crystal & case & theory & remark & H/D KIE for the reverse step at 125 °C & H/D KIE for the reverse step at 400 °C \\
\hline
regular network O atom close to the interface of amorphous Al$_{2}$O$_{3}$ on amorphous InGaZn$_{4}$O$_{7}$ & 1.9 Å into the amorphous Al2O3 from interface 1, total charge +1, reaction: O-H → H on another O, sought towards the channel's middle & r²SCAN + harmonic transition-state theory & one path at one site in one model; the products have a lower arrangement; only H's modes are counted; no tunnelling; not checked against measurements & 3.1 & 2.2 \\
a regular O atom near the interface of amorphous HfO2 on amorphous InGa3Zn2O8 & 3.4 Å into the amorphous HfO2 from interface 1, total charge +1, reaction: O-H → H on another O, sought towards the channel's middle & r²SCAN + harmonic transition-state theory & one path at one site in one model; an end point may not be fully relaxed; may include a change elsewhere in the stack; the path dips below its end; only H's modes are counted; no tunnelling; not checked against measurements & 1.5 & 1.4 \\
vacant O site near the interface of (001)-oriented monoclinic HfO$_{2}$ on amorphous SiO$_{2}$ & 2.2 Å into the amorphous SiO2 from interface 1, total charge 0, reaction: among the atoms of Si-Si + a free H atom, a step that breaks Si-Si and Si-O and forms Si-H & r²SCAN + harmonic transition-state theory & one path at one site in one model; a more direct path may be much lower; only H's modes are counted; no tunnelling; not checked against measurements & 4.3 & 2.3 \\
missing O atom near the interface of amorphous SiO$_{2}$ with amorphous InGaZnO$_{4}$, atomistic model 2 & 0.5 Å into the amorphous InGaZnO4 from interface 1, total charge +2, reaction: H in the O vacancy + H on a nearby anion → the vacancy + H2 & r²SCAN + harmonic transition-state theory & one path at one site in one model; only H's modes are counted, with one too many at the saddle; no tunnelling; not checked against measurements & 1.1 & 1.2 \\
near-interface Ga dangling bond with three N back-bonds at Al$_{2}$SiO$_{5}$/GaN(0001) & 0.9 Å into the GaN from interface 1, the Ga face, (0001), of GaN against Al2SiO5, total charge 0, reaction: Ga• + HF → Ga-F + H & r²SCAN + harmonic transition-state theory & one path at one site in one model; only H's modes are counted, with one too many at the saddle; no tunnelling; not checked against measurements & 0.7 & 0.9 \\
a Ga dangling bond (backed by two As and one O) near the interface of Al2O3 on cation-terminated In0.5Ga0.5As(001) & 0.5 Å into the In0.5Ga0.5As from interface 2, the lower cation-terminated (001) face of In0.5Ga0.5As against Al2O3, total charge 0, reaction: Ga• + H2O → Ga-OH + H & r²SCAN + harmonic transition-state theory & one path at one site in one model; the released atom ends up bonded, not free; the products have a lower arrangement; only H's modes are counted; no tunnelling; not checked against measurements & 1.8 & 1.6 \\
a Si dangling bond (backed by two Si and one O) near the interface of HfSiO4 on Si(001) & 0.6 Å into the Si from interface 2, the lower (001) face of Si against HfSiO4, total charge +1, reaction: Si-H + H on an anion → bare Si + H2 & r²SCAN + harmonic transition-state theory & one path at one site in one model; only H's modes are counted; no tunnelling; the same calculation in HSE06 missed its lab check & 1.5 & 1.6 \\
O vacancy close to the GaN(0001)/Al$_{2}$O$_{3}$ interface & 2.7 Å into the amorphous Al2O3 from interface 1, the Ga face, (0001), of GaN against Al2O3, total charge 0, reaction: the O vacancy + H2 → 2 H on its cations & r²SCAN + harmonic transition-state theory & one path at one site in one model; only H's modes are counted, with one too many at the saddle; no tunnelling; not checked against measurements & 1.6 & 1.2 \\
V_O near the a-HfO$_{2}$/a-Al$_{2}$O$_{3}$ interface & 0.9 Å into the amorphous Al2O3 from interface 1, total charge 0, reaction: the O vacancy + H2 → 2 H on its cations & r²SCAN + harmonic transition-state theory & one path at one site in one model; the products have a lower arrangement; only H's modes are counted; no tunnelling; not checked against measurements & 1.9 & 1.6 \\
intact Si–Si bond close to the SiO$_{2}$/Si(001) interface & 0.2 Å into the amorphous SiO2 from interface 2, total charge +1, reaction: Si-H-Si → Si-Si + H on a nearby anion & r²SCAN + harmonic transition-state theory & one path at one site in one model; the products have a lower arrangement; only H's modes are counted; no tunnelling; not checked against measurements & 5.1 & 2.7 \\
near-interface N dangling bond with mixed back bonds (two Si, one Ga) for Si$_{3}$N$_{4}$ on polar-oriented GaN & 1.1 Å into the amorphous Si3N4 from interface 1, the Ga face, (0001), of GaN against Si3N4, total charge 0, reaction: N• + H2 → N-H + H & r²SCAN + harmonic transition-state theory & one path at one site in one model; the released atom ends up bonded, not free; the products have a lower arrangement; only H's modes are counted; no tunnelling; not checked against measurements & 1.0 & 1.1 \\
O vacancy in the near-interface region of amorphous HfO$_{2}$ on a single MoS$_{2}$ layer & 1.1 Å into the amorphous HfO2 from interface 1, total charge +2, reaction: H in the O vacancy + H on a nearby anion → the vacancy + H2 & r²SCAN+rVV10 + harmonic transition-state theory & one path at one site in one model; may include a change elsewhere in the stack; only H's modes are counted; no tunnelling; not checked against measurements & 2.7 & 2.2 \\